DFT results

ZnTl2SnAs4 (I-42m)
functional: PBEsol
lowest optical-branch frequency at the BZ center (negative for an imaginary mode): 38.60 1/cm

Au2Cu2SnSb (I4mm)
functional: SevenNet-l3i5 (machine-learned potential)
lowest optical-branch frequency at the BZ center (negative for an imaginary mode): 25.42 1/cm

TiRuNiAl (F-43m)
functional: PET-OMat-S (machine-learned potential)
lowest optical-branch frequency at the BZ center (negative for an imaginary mode): 187.7 1/cm

RuAuZn2 (P4/mmm)
functional: PBEsol
lowest optical-branch frequency at the BZ center (negative for an imaginary mode): 101.4 1/cm
phonon contribution to the basal-plane electrical resistivity at 300 K: 5.031 μΩ cm
phonon resistivity ρ_ph parallel to c at T = 300 K: 11.96 μΩ cm
electron-phonon coupling constant λ: 0.141
electron mean free path at 300 K: 20.09 nm

MnAu5 (P-62m), +6.75% shear strain between [0001] and [1-100]
functional: PBEsol
lowest optical-branch frequency at the BZ center (negative for an imaginary mode): 46.72 1/cm

LaIr2B2N (I4/mmm), +1.6% uniaxial strain along [001]
functional: PBEsol
lowest optical-branch frequency at the BZ center (negative for an imaginary mode): 104.3 1/cm

Bi3AsO4F4 (P1)
functional: rVV10
lowest optical-branch frequency at the BZ center (negative for an imaginary mode): 53.41 1/cm

SrSi2-type barium disilicide, +1.5% uniaxial strain along [001]
functional: r2SCAN
lowest optical-branch frequency at the BZ center (negative for an imaginary mode): 57.41 1/cm

GaScIn2N4 (Cm), -1% biaxial strain in the (100) plane
functional: MACE-MPA-0 (machine-learned potential)
lowest optical-branch frequency at the BZ center (negative for an imaginary mode): 95.30 1/cm

In4SSe (C2/m), +1% biaxial strain in the (001) plane
functional: r2SCAN
lowest optical-branch frequency at the BZ center (negative for an imaginary mode): 38.48 1/cm

CdSiN2 (R-3m)
functional: PET-OMat-S (machine-learned potential)
lowest optical-branch frequency at the BZ center (negative for an imaginary mode): -144.3 1/cm

GeSi6C (R3m), at 10 GPa
functional: r2SCAN
lowest optical-branch frequency at the BZ center (negative for an imaginary mode): 82.17 1/cm

beta-tin, +1% uniaxial strain along [001], other dimensions held
functional: LDA
lowest optical-branch frequency at the BZ center (negative for an imaginary mode): 48.81 1/cm

Nb3Mo2Co (P4/mmm)
functional: HSE06
lowest optical-branch frequency at the BZ center (negative for an imaginary mode): 73.33 1/cm

Zr2Zn3Al (Pmm2)
functional: SevenNet-0 (machine-learned potential)
lowest optical-branch frequency at the BZ center (negative for an imaginary mode): 75.84 1/cm

CoMoN2 (P63/mmc)
functional: PBEsol
lowest optical-branch frequency at the BZ center (negative for an imaginary mode): 43.09 1/cm

Cd4MgBeSe5Te (Cm)
functional: HSE06
lowest optical-branch frequency at the BZ center (negative for an imaginary mode): 35.61 1/cm

K2BaCdBiSb (I212121)
functional: SevenNet-l3i5 (machine-learned potential)
lowest optical-branch frequency at the BZ center (negative for an imaginary mode): 13.45 1/cm

Si7C (P-4m2)
functional: r2SCAN
lowest optical-branch frequency at the BZ center (negative for an imaginary mode): 126.1 1/cm
directionally averaged lattice thermal conductivity κ_L at 300 K: 40.70 W/(m·K)
lattice thermal conductivity κ_⊥ (normal to c) at 300 K: 42.31 W/(m·K)
κ_L along the c axis at 300 K: 37.49 W/(m·K)
isotopically pure lattice thermal conductivity κ_pure at 300 K, averaged over x, y and z: 41.90 W/(m·K)

SrCrF6 (R-3)
functional: r2SCAN
lowest optical-branch frequency at the BZ center (negative for an imaginary mode): 99.20 1/cm

InAl3Sb2As2 (Amm2)
functional: HSE06
lowest optical-branch frequency at the BZ center (negative for an imaginary mode): 43.56 1/cm

cassiterite (tin dioxide), -0.8% uniaxial strain along [110]
functional: BEEF-vdW
lowest optical-branch frequency at the BZ center (negative for an imaginary mode): 106.9 1/cm

YNi4Sn (Cmmm)
functional: PBEsol
lowest optical-branch frequency at the BZ center (negative for an imaginary mode): 84.79 1/cm

SrAuAs (P63/mmc)
functional: PBEsol
lowest optical-branch frequency at the BZ center (negative for an imaginary mode): 53.20 1/cm

KNaHgF6 (P312)
functional: r2SCAN
remark: doubtful: differences from other cells or methods may come from unequal k-meshes, smearings or other settings
lowest optical-branch frequency at the BZ center (negative for an imaginary mode): 45.55 1/cm

CdHOBr (P63mc), +4.5% biaxial strain in the (0001) plane
functional: PBEsol
lowest optical-branch frequency at the BZ center (negative for an imaginary mode): 35.70 1/cm
⟨ε_∞⟩: 4.441
static refractive index n(0) averaged over directions: 2.107
birefringence (n_e − n_o): -0.057

NiAlGe (F-43m), +1.6% uniaxial strain along [110]
functional: HSEsol
lowest optical-branch frequency at the BZ center (negative for an imaginary mode): 209.7 1/cm

V9Ti2Re (Cmmm), +3% biaxial strain in the (010) plane, other dimensions held
functional: PET-OMat-S (machine-learned potential)
lowest optical-branch frequency at the BZ center (negative for an imaginary mode): 115.6 1/cm

Zr2PtSi2 (P4/mbm)
functional: PBEsol
lowest optical-branch frequency at the BZ center (negative for an imaginary mode): 83.48 1/cm
phonon contribution to the basal-plane electrical resistivity at 300 K: 90.82 μΩ cm
phonon resistivity ρ_ph parallel to c at T = 300 K: 89.97 μΩ cm
electron-phonon coupling constant λ: 0.623
electron mean free path at 300 K: 3.672 nm

MgO2 (Pa-3)
functional: r2SCAN
lowest optical-branch frequency at the BZ center (negative for an imaginary mode): 227.3 1/cm

GaPbO3 (P-31m), on the lattice of AlPbO3
functional: MACE-MPA-0 (machine-learned potential)
lowest optical-branch frequency at the BZ center (negative for an imaginary mode): -100.2 1/cm

WSCl4 (P-1), at 1.5 GPa
functional: rVV10
lowest optical-branch frequency at the BZ center (negative for an imaginary mode): 53.77 1/cm